We ran LAK on ZrPtP2Cl2 (Pm) and found that its hole effective mass (harmonic mean over directions) is 0.149 m0.
When NaAgLi2H8N4 (C2) (+2.4% uniaxial strain along [001]) is calculated with GGA-PBEsol (remark: doubtful), the hole effective mass (harmonic mean over directions) is 1.701 m0.
We ran r²SCAN on Ga4TeSeS2 (Ama2) and found that its hole effective mass (harmonic mean over directions) is 0.508 m0 and its energy relative to the Fmm2 ordering is -0.264 meV atom⁻¹.
When alpha-HScO2 (Pnma) is calculated with rSCAN, the hole effective mass (harmonic mean over directions) is 2.371 m0.
When arsenopyrite iron sulfarsenide (+6.75% shear strain between [100] and [010]) is calculated with WC (remark: doubtful), the hole effective mass (harmonic mean over directions) is 1.604 m0.
We ran GGA-PBE on BST50 (BaSrTi2O6) (I4mm) (-1.2% biaxial strain in the (001) plane) (remark: doubtful) and found that its hole effective mass (harmonic mean over directions) is 1.246 m0.
We ran GGA-PBEsol on In2AlN3 (P-3m1) (-2.4% uniaxial strain along [11-20]) and found that its hole effective mass (harmonic mean over directions) is 0.627 m0, its strain energy is 6.042 meV atom⁻¹ and its axial stress under uniaxial loading (tensile positive) is -7.224 GPa.
We ran LAK on YAlO3 (R-3c) and found that its hole effective mass (harmonic mean over directions) is 0.985 m0.
We ran AM05 on Al5P4As (Cm) and found that its hole effective mass (harmonic mean over directions) is 0.355 m0.
When LaScSi2O7 (C2) (at 8 GPa) is calculated with GGA-PBE, the hole effective mass (harmonic mean over directions) is 1.469 m0.
We ran mBJ on ilmenite cadmium titanium oxide (remark: doubtful) and found that its hole effective mass (harmonic mean over directions) is 2.097 m0.
When Al6Se5S (Cm) is calculated with rev-vdW-DF2, the hole effective mass (harmonic mean over directions) is 0.426 m0.
When Mg3SSe2 (P3m1) is calculated with GGA-PBEsol, the hole effective mass (harmonic mean over directions) is 0.570 m0.
When alpha-cristobalite SiO2 (P41212) (+1% biaxial strain in the (110) plane) is calculated with DFT-LDA, the hole effective mass (harmonic mean over directions) is 1.843 m0.
When SnSiO4 (C222_1) is calculated with LAK, the hole effective mass (harmonic mean over directions) is 3.917 m0.
When Ba2Ca3As2O2 (I4/mmm) is calculated with GGA-PBE, the hole effective mass (harmonic mean over directions) is 0.856 m0.
When Cd2ZnTe3 (I-4m2) (-3% uniaxial strain along [001]) is calculated with GGA-PBEsol, the hole effective mass (harmonic mean over directions) is 0.186 m0, the strain energy is 2.637 meV atom⁻¹ and the axial stress under uniaxial loading (tensile positive) is -0.808 GPa.
We ran GGA-PBE on Cs2PtC2 (P-3m1) (remark: doubtful) and found that its hole effective mass (harmonic mean over directions) is 0.397 m0.
When GeSiO4 (P2_1) (+0.8% uniaxial strain along [001]) is calculated with GGA-PBEsol (remark: doubtful), the hole effective mass (harmonic mean over directions) is 2.774 m0.
When Na2HfMoO6 (R3) is calculated with GGA-PBEsol (remark: doubtful), the hole effective mass (harmonic mean over directions) is 4.155 m0.
We ran GGA-PBEsol on TaNbO5 (C2/m) (remark: doubtful) and found that its hole effective mass (harmonic mean over directions) is 2.097 m0.
We ran GGA-PBE on MgGeZn2O4 (P3m1) and found that its hole effective mass (harmonic mean over directions) is 2.667 m0.
When CdZnGe4O10 (Amm2) is calculated with GGA-PBEsol (remark: doubtful), the hole effective mass (harmonic mean over directions) is 1.372 m0.
We ran GFN1-xTB (tight binding) on SnGeSi4N8 (Pm) (-1.2% uniaxial strain along [100]) and found that its hole effective mass (harmonic mean over directions) is 2.485 m0, its strain energy is 1.022 meV atom⁻¹ and its axial stress under uniaxial loading (tensile positive) is -2.174 GPa.
We ran r²SCAN on Pb4Zr2Sb2O13 (Imm2) (-1.2% uniaxial strain along [100]) (remark: doubtful) and found that its hole effective mass (harmonic mean over directions) is 0.960 m0.
We ran revPBE on titanium orthosilicate (TiSiO4) (Cmmm) and found that its hole effective mass (harmonic mean over directions) is 1.881 m0.
When Na4H3F (Pm-3m) (+1% uniaxial strain along [110]) is calculated with GGA-PBEsol (remark: doubtful), the hole effective mass (harmonic mean over directions) is 1.398 m0.
When PbZnS2 (Cm) is calculated with GGA-PBEsol, the hole effective mass (harmonic mean over directions) is 0.432 m0.
We ran revTPSS on KSn4P3O12 (R3c) and found that its hole effective mass (harmonic mean over directions) is 2.191 m0.
When potassium disilicate (K2Si2O5) (I4_1/a) (-1% biaxial strain in the (110) plane) is calculated with PBE+D3 (remark: doubtful), the hole effective mass (harmonic mean over directions) is 5.091 m0.
When GePSe3 (C2/m) (on the lattice of SnPSe3) is calculated with rev-vdW-DF2, the hole effective mass (harmonic mean over directions) is 0.614 m0.
We ran DFT-LDA on CdHg5Te6 (C2) (remark: doubtful) and found that its hole effective mass (harmonic mean over directions) is 0.867 m0.